Simulation summary

hexagonal Hf3RhPd2Al3 (P-62m, No. 189) by PET-OMAD-S (machine-learned potential) → C44 82.03 GPa, ν_H 0.345, polycrystalline longitudinal sound velocity 4.537 km s⁻¹, v_t (polycrystal) 2.209 km s⁻¹, Debye temperature derived from elastic moduli 287.9 K
trigonal CaMg2PBi(11-20) slab (P3m1, No. 156), film 4.5 angstroms in thickness by DFT-r2SCAN → conduction band minimum below the vacuum level 2.9 eV
hexagonal GdAl3C3 (P63/mmc, No. 194), C_Al× defect (4-fold site), 42-atom supercell by DFT-PBEsol → average outward displacement of the defect's nearest neighbors -0.349 Å, greatest distance moved by any host atom 0.394 Å
tetragonal Cu2VS4 (P-42m, No. 111), free-standing 2D crystal, layer count 1 by HSE06+D3(BJ) → DOS near E_F (about ±0.2 eV) 0.824 states/eV per atom